{"compound": "Ba2PbAsP", "space_group": "P2_1/m", "method": "r2SCAN+rVV10", "average Bader charge of Ba [e]": 1.32, "average Bader charge of Pb [e]": 0.28, "average Bader charge of As [e]": -1.39, "average Bader charge of P [e]": -1.54}
{"compound": "Hf3Ti4Bi2", "space_group": "C2/m", "method": "r2SCAN", "average Bader charge of Hf [e]": 0.13, "average Bader charge of Ti [e]": 0.57, "average Bader charge of Bi [e]": -1.34}
{"compound": "LiEu2Pd4Si3", "space_group": "P-4m2", "method": "r2SCAN", "average Bader charge of Li [e]": 0.85, "average Bader charge of Eu [e]": 1.40, "average Bader charge of Pd [e]": -1.01, "average Bader charge of Si [e]": 0.13}
{"compound": "Rb2NaMnO4", "space_group": "P2_1/m", "method": "r2SCAN+U", "average Bader charge of Rb [e]": 0.86, "average Bader charge of Na [e]": 0.88, "average Bader charge of Mn [e]": 1.93, "average Bader charge of O [e]": -1.13}
{"compound": "K3TaPo2Se2", "space_group": "Fmm2", "method": "r2SCAN+rVV10", "average Bader charge of K [e]": 0.80, "average Bader charge of Ta [e]": 1.60, "average Bader charge of Po [e]": -0.97, "average Bader charge of Se [e]": -1.03}
{"compound": "K2Ag2GeBr6", "space_group": "C2/m", "method": "r2SCAN+rVV10", "average Bader charge of K [e]": 0.86, "average Bader charge of Ag [e]": 0.46, "average Bader charge of Ge [e]": 1.02, "average Bader charge of Br [e]": -0.61}
{"compound": "Nb4AgGaC2", "space_group": "P-6m2", "method": "r2SCAN", "average Bader charge of Nb [e]": 1.29, "average Bader charge of Ag [e]": -0.69, "average Bader charge of Ga [e]": -0.69, "average Bader charge of C [e]": -1.89}
{"compound": "In2P2O7", "space_group": "P2_1/c", "method": "r2SCAN", "average Bader charge of In [e]": 1.53, "average Bader charge of P [e]": 3.88, "average Bader charge of O [e]": -1.55}
{"compound": "MgSbF6", "space_group": "R-3", "method": "r2SCAN", "average Bader charge of Mg [e]": 1.80, "average Bader charge of Sb [e]": 2.84, "average Bader charge of F [e]": -0.77}
{"compound": "Ca2InGa3Al4", "space_group": "P-4m2", "method": "r2SCAN", "average Bader charge of Ca [e]": 1.39, "average Bader charge of In [e]": -1.05, "average Bader charge of Ga [e]": -1.80, "average Bader charge of Al [e]": 0.92}
{"compound": "Cd2OSe", "space_group": "I-42d", "method": "r2SCAN", "average Bader charge of Cd [e]": 1.02, "average Bader charge of O [e]": -1.20, "average Bader charge of Se [e]": -0.83}
{"compound": "MgAu2Ga2", "space_group": "P63/mmc", "method": "r2SCAN", "average Bader charge of Mg [e]": 1.61, "average Bader charge of Au [e]": -1.33, "average Bader charge of Ga [e]": 0.52}
{"compound": "HfVCo", "space_group": "Imma", "method": "r2SCAN", "average Bader charge of Hf [e]": 1.26, "average Bader charge of V [e]": 0.17, "average Bader charge of Co [e]": -1.43}
{"compound": "RbUO3", "space_group": "Pm-3m", "method": "r2SCAN+U", "average Bader charge of Rb [e]": 0.84, "average Bader charge of U [e]": 2.84, "average Bader charge of O [e]": -1.22}
{"compound": "Ru2BrCl5", "space_group": "Pmmn", "method": "r2SCAN+rVV10", "average Bader charge of Ru [e]": 1.08, "average Bader charge of Br [e]": -0.23, "average Bader charge of Cl [e]": -0.39}
{"compound": "Ba4AlSbO8", "space_group": "Cmmm", "method": "r2SCAN", "average Bader charge of Ba [e]": 1.54, "average Bader charge of Al [e]": 2.58, "average Bader charge of Sb [e]": 2.98, "average Bader charge of O [e]": -1.47}